Computed values

The reaction N-H* + RuCp2 → N-Ru(C5H5)* + CpH (RuCp2 = bis(cyclopentadienyl)ruthenium) on AlN(0001) slab in which three of every four top aluminum atoms carry NH2 and the fourth carries NH3 (1.00 nm² slab cell, gas phase at 10 Pa) was studied in transition-state theory on optB88-vdW//r2SCAN+rVV10 (remark: r2SCAN+rVV10 missed its lab check on sticking probabilities; the polar slab has an unscreened field), where its log10 of the net rate per site in s⁻¹, ignoring competing reactions (150 °C) equals -32.2, its log10 of the net rate per site in s⁻¹, ignoring competing reactions (250 °C) equals -25.9, its log10 of the net rate per site in s⁻¹, ignoring competing reactions (350 °C) equals -21.7 and its log10 of the net rate per site in s⁻¹, ignoring competing reactions (450 °C) equals -18.6. Within optB88-vdW//rev-vdW-DF2, the reaction 3 Ir(CH2CHCH2)(CO)3(g) + 5/3 Si3H8(g) → Ir3Si5(s) + 3 CH3CHCH2(g) + 9 CO(g) + 31/6 H2(g) (remark: this method missed its lab check, putting depositions too far uphill) is found to have an electronic reaction energy of -1.56 eV, a reaction free energy with each gas at 1 bar (200 °C) of -9.45 eV, a reaction free energy with each gas at 1 bar (300 °C) of -10.98 eV and a reaction free energy with each gas at 1 bar (400 °C) of -12.49 eV.